DFT results

| compound | system | theory | remark | d(Hf_mol···H_inh), shortest [Å] | Δz of the precursor's Hf from the undisturbed layer's top heavy atom, positive above it [Å] | sum of the Bader net atomic charges over the adsorbed molecule [e] |
|---|---|---|---|---|---|---|
| amorphous HfO₂ with 6.7 OH/nm² | tetrakis(tert-butoxo)hafnium adsorbed on a full inhibitor layer of bis(dimethylamino)dimethylsilane (bound by SiMe2(NMe2)2 + H* → SiC4H12N* + C2H7N; 1.7 per nm²), supercell area of 1.19 nm² | r2SCAN+rVV10 | crowded by its periodic images; one patch of a glass that a learned potential made | 2.95 | 0.9 | 0.00 |